When the band of the symmetric C-H stretch of CH2 bonded to C and N (the lower in wavenumber of 2 such; one mode per cell) at the reacting site after the step Hf(NEtMe)4 → Hf(NEtMe)3* + NEtMe* on clean (100) face of silicon with p(2×2)-ordered buckled dimers (1.2 nm² cell) is calculated with r²SCAN+rVV10 (remark: the product may have lower forms), the harmonic wavenumber is 2915 cm-1, the anharmonic wavenumber (Morse estimate) is 2781 cm-1 and the harmonic wavenumber with D in place of H is 2120 cm-1.